Computed values

Crystal & Symmetry & System & Method & Remark & Formation energy per atom [eV atom⁻¹] & experiment \\
\hline
zinc aluminate spinel & - & - & revPBE & doubtful: it includes the strain energy of another functional's geometry & -2.45 & formation enthalpy -2071.1 kJ/mol (cubic, 298 K) \\
Fe$_4$Co$_3$Pt & #123 & - & DFT-PBE & - & -0.05 & - \\
V$_8$Al$_2$C$_3$N$_3$ & #156 & - & DFT-PBEsol & doubtful: it includes the strain energy of another functional's geometry & -0.92 & - \\
Sn3STe2 & I4/mmm & - & PET-OMAD-S (machine-learned potential) & - & -0.31 & - \\
Sr$_3$Fe$_2$Ni$_4$P$_6$ & #71 & - & DFT-PBE & - & -0.80 & - \\
GaAl11 & Amm2 & - & PBE+D3 & doubtful: it includes the strain energy of another functional's geometry & 0.01 & - \\
Al$_4$PNS$_3$ & #187 & - & PET-OMAD-S (machine-learned potential) & - & -0.44 & - \\
CdSn$_3$O$_4$ & #99 & - & DFT-PBEsol & doubtful: it includes the strain energy of another functional's geometry & -1.10 & - \\
MnFePtNi$_9$ & #99 & - & revPBE & doubtful: it includes the strain energy of another functional's geometry & -0.09 & - \\
Au2In3Sn & R-3m & R-3m order with 25% unlike pairs & r²SCAN+SOC & doubtful: it includes the strain energy of another functional's geometry & -0.27 & - \\
TaSiC$_2$ & #186 & - & LAK & doubtful: it includes the strain energy of another functional's geometry & 0.04 & - \\
silica & #139 & - & DFT-r2SCAN & doubtful: it includes the strain energy of another functional's geometry & -3.03 & SiO2 (alpha quartz, P3121): formation enthalpy -910.94 kJ/mol \\
TiSi$_3$C$_4$ & #115 & - & DFT (LDA) & doubtful: it includes the strain energy of another functional's geometry & -0.12 & - \\
Cu$_2$NiAg & #216 & - & DFT-r2SCAN & - & 0.21 & - \\
PbSiCSn & #160 & - & vdW-DF-cx & doubtful: it includes the strain energy of another functional's geometry & 0.19 & - \\
K$_5$LiSe$_3$ & #189 & - & revPBE+D3(BJ) & - & -1.04 & - \\